Computed values

With derived from HSE06, and from the study of a defect (r2SCAN, against HSE06's band edges, with one trapped carrier's self-interaction removed), and from the study of a defect (r2SCAN, against HSE06's band edges), we obtain for H in an interstitial position in triclinic W2CuTbO8 (P-1) (remark: 4f levels left out) a formation energy of H⁺ at hydrogen's donor level of 1.47 eV.
With derived from HSE06, and from a hydrogen-like model (on r2SCAN's band mass), and from the study of a defect (r2SCAN, against HSE06's band edges), we obtain for H in an interstitial position in triclinic Sn3In4O12 (P-1) a formation energy of H⁺ at hydrogen's donor level of 0.77 eV.
Calculations on H in an interstitial position in rhombohedral InY3O6 (R-3) with derived from HSE06, and from the study of a defect (r2SCAN, against HSE06's band edges) yield a formation energy of H⁺ at hydrogen's donor level of 1.87 eV.
With derived from HSE06, and from a hydrogen-like model (on r2SCAN's band mass), and from the study of a defect (r2SCAN, against HSE06's band edges), we obtain for H in an interstitial position in orthorhombic Sn3GeO8 (Immm) a formation energy of H⁺ at hydrogen's donor level of 0.97 eV.
Calculations on H in an interstitial position in ν-dysprosium borate with derived from HSE06, and from the study of a defect (r2SCAN, against HSE06's band edges) (remark: 4f levels left out) yield a formation energy of H⁺ at hydrogen's donor level of 1.61 eV.
Calculations on H in an interstitial position in trigonal Al3Ca3SbSi2O14 (P321) with derived from HSE06, and from the study of a defect (r2SCAN, against HSE06's band edges) yield a formation energy of H⁺ at hydrogen's donor level of 2.15 eV.
With derived from HSE06, and from the study of a defect (r2SCAN, against HSE06's band edges), we obtain for H in an interstitial position in B1 magnesia a formation energy of H⁺ at hydrogen's donor level of 4.23 eV.